Computed values

monoclinic Cd2Al6Te11 (No. 4) was studied in hybrid DFT (HSE06), where its calculated least direct gap equals 2.17 eV and its calculated band gap with spin-orbit coupling equals 1.84 eV. tetragonal Ba4Cu2MgScO5Te2F (No. 129) was studied in HSE06+D3, where its calculated least direct gap equals 2.10 eV, its calculated band gap with spin-orbit coupling equals 1.86 eV, its density equals 6.34 g/cm³ and its energy above competing phases equals 40 meV/atom.